cubic yttrium oxide, oxygen self-interstitial (O(i)), charge -1, spin 1/2, about C1 symmetry, nucleus: Y with 6 O at 2.24 to 2.32 Å, 3.96 Å from the atom with the most spin
functional: r²SCAN on HSE06 geometries
remark: this charge is never the stable one; the isotropic part lacks core polarization
isotropic part of the ⁸⁹Y hyperfine tensor: -0.88 MHz
anisotropic ⁸⁹Y hyperfine parameter b (A∥ = a + 2b): -0.82 MHz